r2SCAN+rVV10 gives the reaction SiCl4(g) + H* → SiCl3* + HCl(g) (exchange with a surface group; the two bonds swap partners) at a surface Si atom on (111)-oriented Si surface capped with H atoms (lateral cell size 1.15 nm²) (remark: its k-points omit Γ, so the gap may be too wide) a lowest unoccupied orbital energy of the slab on the vacuum scale after the step, once any gaseous product has left of -4.06 eV.